First-principles data

According to r²SCAN, Mg₁₄InSn (No. 123) has a mean Bader charge (Mg) of 0.50 e, a mean Bader charge (In) of -3.65 e and a mean Bader charge (Sn) of -3.36 e.
At the r2SCAN+U+rVV10 level, TlIn₂VCl₆ (No. 14) shows a mean Bader charge (Tl) of 0.73 e, a mean Bader charge (In) of 0.83 e, a mean Bader charge (V) of 1.76 e and a mean Bader charge (Cl) of -0.69 e.
At the r2SCAN+rVV10 level, Am(H₂SO₄)₂(HSO₄)₂ (No. 2) shows a mean Bader charge (Am) of 1.72 e, a mean Bader charge (H) of 0.67 e, a mean Bader charge (S) of 4.06 e and a mean Bader charge (O) of -1.38 e.
According to r²SCAN, SrGe2 (R-3m) has a mean Bader charge (Sr) of 1.34 e and a mean Bader charge (Ge) of -0.67 e.
At the r2SCAN+rVV10 level, Na₃CeY₃Se₈ (No. 166) shows a mean Bader charge (Na) of 0.86 e, a mean Bader charge (Ce) of 1.84 e, a mean Bader charge (Y) of 1.97 e and a mean Bader charge (Se) of -1.29 e.
According to r2SCAN+rVV10, Ba₂IClF₂ (No. 99) has a mean Bader charge (Ba) of 1.64 e, a mean Bader charge (I) of -0.74 e, a mean Bader charge (Cl) of -0.82 e and a mean Bader charge (F) of -0.85 e.
At the r²SCAN level, Au₅Zn₆Ga (No. 65) shows a mean Bader charge (Au) of -0.66 e, a mean Bader charge (Zn) of 0.54 e and a mean Bader charge (Ga) of 0.08 e.
According to r²SCAN, RuPtAg (No. 129) has a mean Bader charge (Ru) of 0.22 e, a mean Bader charge (Pt) of -0.34 e and a mean Bader charge (Ag) of 0.12 e.
According to r2SCAN+rVV10, Pb₂In₃SbS₈ (No. 160) has a mean Bader charge (Pb) of 1.05 e, a mean Bader charge (In) of 1.45 e, a mean Bader charge (Sb) of 1.19 e and a mean Bader charge (S) of -0.96 e.
According to r²SCAN, C14 zirconium dialuminide has a mean Bader charge (Zr) of 0.96 e and a mean Bader charge (Al) of -0.48 e.
At the r²SCAN level, RbZn₂F₆ (No. 162) shows a mean Bader charge (Rb) of 0.94 e, a mean Bader charge (Zn) of 1.63 e and a mean Bader charge (F) of -0.70 e.
At the r²SCAN level, BaMg₂Pd₃ (No. 191) shows a mean Bader charge (Ba) of 1.19 e, a mean Bader charge (Mg) of 1.48 e and a mean Bader charge (Pd) of -1.38 e.
According to r²SCAN, Y₂Pt₄AlSn₃ (No. 115) has a mean Bader charge (Y) of 1.80 e, a mean Bader charge (Pt) of -1.70 e, a mean Bader charge (Al) of 1.79 e and a mean Bader charge (Sn) of 0.46 e.
At the r²SCAN level, La₈RuRhIr₂ (No. 10) shows a mean Bader charge (La) of 1.08 e, a mean Bader charge (Ru) of -2.10 e, a mean Bader charge (Rh) of -2.04 e and a mean Bader charge (Ir) of -2.25 e.
According to r²SCAN, YCo₃Ge₂ (No. 191) has a mean Bader charge (Y) of 1.73 e, a mean Bader charge (Co) of -0.40 e and a mean Bader charge (Ge) of -0.27 e.
At the r²SCAN level, BaNiSc₂S₄ (No. 63) shows a mean Bader charge (Ba) of 1.41 e, a mean Bader charge (Ni) of 0.25 e, a mean Bader charge (Sc) of 1.82 e and a mean Bader charge (S) of -1.33 e.